Sc2Rh3O8 (C2/m)
functional: DFT-r2SCAN
magnetic moment per atom: 0.08 μ_B/atom

monoclinic Zr2Cr4Zn3C3 (C2/c, monoclinic)
functional: DFT-r2SCAN
magnetic moment per atom: 0.00 μ_B/atom

triclinic CaAgW2O8 (P-1, triclinic)
functional: DFT-r2SCAN
magnetic moment per atom: 0.00 μ_B/atom

hexagonal U3Cu2Sb3 (P6_3/mmc, hexagonal)
functional: DFT-r2SCAN
magnetic moment per atom: 1.11 μ_B/atom

monoclinic BaNiHfS3 (P2_1/m, monoclinic)
functional: DFT-r2SCAN
magnetic moment per atom: 0.01 μ_B/atom

monoclinic CoTcCl6 (C2/m, monoclinic)
functional: r²SCAN+U+rVV10
magnetic moment per atom: 0.00 μ_B/atom

hexagonal La3FeGa5 (P-62m, hexagonal)
functional: DFT-r2SCAN
magnetic moment per atom: 0.00 μ_B/atom

tetragonal Ba2MnPt4Ga3 (P-4m2, tetragonal)
functional: DFT-r2SCAN
magnetic moment per atom: 0.00 μ_B/atom

tetragonal Fe2CoZnN (P4/mmm, tetragonal)
functional: DFT-r2SCAN
magnetic moment per atom: 1.19 μ_B/atom

Ti3V3Ge5 (C2/m)
functional: DFT-r2SCAN
magnetic moment per atom: 0.00 μ_B/atom

orthorhombic CsNpCuPo3 (Cmcm, orthorhombic)
functional: r²SCAN+rVV10
magnetic moment per atom: 0.00 μ_B/atom

trigonal GdYMn2Cl2 (P3m1, trigonal)
functional: r²SCAN+rVV10
magnetic moment per atom: 1.17 μ_B/atom

Cu2Cr3TiSe8 (R-3m)
functional: DFT-r2SCAN
magnetic moment per atom: 0.60 μ_B/atom

tetragonal Ag5CuBr8 (I-4, tetragonal)
functional: r²SCAN+U+rVV10
magnetic moment per atom: 0.09 μ_B/atom

monoclinic Ti7Br16 (P2_1/c, monoclinic)
functional: r²SCAN+U+rVV10
magnetic moment per atom: 0.17 μ_B/atom

YHfAg4 (P4/mmm)
functional: DFT-r2SCAN
magnetic moment per atom: 0.00 μ_B/atom